Compound	Space group	System	Functional	Result	experiment
hcp gold	P6₃/mmc	+0.5% biaxial strain in the (11-20) plane	SevenNet-l3i5 (machine-learned potential)	softest optical mode frequency at q = 0 (negative if unstable) 27.10 cm-1	-
B2 rubidium bromide	-	+2.25% uniaxial strain along [110]	PBE	softest optical mode frequency at q = 0 (negative if unstable) 51.65 cm-1	-
InTaC2	P63mc	-	PBE	softest optical mode frequency at q = 0 (negative if unstable) 47.24 cm-1	-
ordered ZnGa₀.₅Al₁.₅O₄	R-3m	-	SevenNet-0 (machine-learned potential)	softest optical mode frequency at q = 0 (negative if unstable) 165.9 cm-1	-
Ir₂PtRuSi₄	Pm	-	SevenNet-l3i5 (machine-learned potential)	softest optical mode frequency at q = 0 (negative if unstable) 59.87 cm-1	-
ordered AlP₀.₁₂₅As₀.₈₇₅	Pm	-	PET-OMAD-S (machine-learned potential)	softest optical mode frequency at q = 0 (negative if unstable) 56.30 cm-1	-
Ga2PAs	P3m1	+3% shear strain between [11-20] and [1-100]	GFN1-xTB (tight binding)	softest optical mode frequency at q = 0 (negative if unstable) 58.66 cm-1	-
NaBiF₂Br₂	P4mm	+2% biaxial strain in the (001) plane, other dimensions held	PBEsol	softest optical mode frequency at q = 0 (negative if unstable) 12.36 cm-1	-
Ag₃ClBr₂	P-3m1	-	PBE	softest optical mode frequency at q = 0 (negative if unstable) 24.45 cm-1	-
ordered WS₀.₅Se₁.₅	P3m1	+0.75% biaxial strain in the (0001) plane	PBE+D3(BJ)	softest optical mode frequency at q = 0 (negative if unstable) 26.79 cm-1	-
Cu2AlGaO4	P-3m1	-	r2SCAN	softest optical mode frequency at q = 0 (negative if unstable) 63.21 cm-1	-
ZrSiO4	I41/amd	-4.5% uniaxial strain along [110]	PBE	softest optical mode frequency at q = 0 (negative if unstable) 127.0 cm-1; one-third of the trace of the high-frequency dielectric tensor 4.176; mean long-wavelength refractive index 2.043	unstrained ZrSiO4 (zircon, I41/amd): electronic permittivity = 3.84 (above 10^12 Hz), refractive index = 1.92 (at 589 nm, 298 K)
B2 ZrRu	-	-2.4% biaxial strain in the (001) plane	PET-OMAD-S (machine-learned potential)	softest optical mode frequency at q = 0 (negative if unstable) 191.8 cm-1	-
La4Ga2N5	C2/m	-	PET-OMat-S (machine-learned potential)	softest optical mode frequency at q = 0 (negative if unstable) 30.99 cm-1	-
ordered Mg₀.₅Zn₀.₅Sc₂O₄	F-43m	-	MACE-MPA-0 (machine-learned potential)	softest optical mode frequency at q = 0 (negative if unstable) 114.6 cm-1	-
TiSiO₄ (titanium orthosilicate)	F-43m	-	PBE	softest optical mode frequency at q = 0 (negative if unstable) 21.94 cm-1; one-third of the trace of the high-frequency dielectric tensor 2.600; mean long-wavelength refractive index 1.612; birefringence (ne − no) 0.000	-
ordered GaSb₀.₂₅As₀.₇₅	P-43m	-	PET-OMAD-S (machine-learned potential)	softest optical mode frequency at q = 0 (negative if unstable) 68.11 cm-1	-
ZrSSe	P3m1	+1.2% uniaxial strain along [11-20]	PET-OMAD-S+D3(BJ) (machine-learned potential)	softest optical mode frequency at q = 0 (negative if unstable) 127.4 cm-1	-
TiRuIrAl	P4mm	-	PBEsol	softest optical mode frequency at q = 0 (negative if unstable) 144.8 cm-1	-
alpha-tin(II) selenide	-	+2.4% shear strain between [001] and [100]	r2SCAN+rVV10	softest optical mode frequency at q = 0 (negative if unstable) 32.77 cm-1	-
Cs₄SnS₄	P-43m	+3.6% biaxial strain in the (001) plane, other dimensions held	PBEsol	softest optical mode frequency at q = 0 (negative if unstable) 21.14 cm-1; one-third of the trace of the high-frequency dielectric tensor 3.669; mean long-wavelength refractive index 1.915; birefringence (ne − no) 0.028	-
In3P2As	Imm2	-	GFN1-xTB (tight binding)	softest optical mode frequency at q = 0 (negative if unstable) 39.73 cm-1	-
TiVO₄	I-4m2	-	MACE-MPA-0 (machine-learned potential)	softest optical mode frequency at q = 0 (negative if unstable) 26.29 cm-1	-
Cd₆SSe₄Te	P3m1	-	PBE	softest optical mode frequency at q = 0 (negative if unstable) 19.07 cm-1	-
BaSrTi2O6	Cm	+2% biaxial strain in the (001) plane, other dimensions held	PBEsol	softest optical mode frequency at q = 0 (negative if unstable) 74.45 cm-1	-
ordered Mo₀.₇₅W₀.₂₅S₂	Imm2	-	MACE-MPA-0+D3(BJ) (machine-learned potential)	softest optical mode frequency at q = 0 (negative if unstable) 22.52 cm-1	-
TlGaS₂ (thallium gallium sulfide)	-	sheet, +2% biaxial strain in its plane	PBEsol	softest optical mode frequency at q = 0 (negative if unstable) 46.36 cm-1	-
Ge7Sn3	Imm2	-	SevenNet-l3i5 (machine-learned potential)	softest optical mode frequency at q = 0 (negative if unstable) 44.84 cm-1	-
Ag₂Ga₃	P-3m1	-	PBE	softest optical mode frequency at q = 0 (negative if unstable) 42.90 cm-1	-
Fe₆PtAu	P4/mmm	-	MACE-MPA-0 (machine-learned potential)	softest optical mode frequency at q = 0 (negative if unstable) 81.42 cm-1	-
Bi2O2Se	I4/mmm	-	PBEsol	softest optical mode frequency at q = 0 (negative if unstable) 55.50 cm-1	-
CoC₂N₂S₂	-	sheet, +6% uniaxial strain in its plane, at right angles to a shortest lattice vector	MACE-MPA-0 (machine-learned potential)	softest optical mode frequency at q = 0 (negative if unstable) 151.2 cm-1	-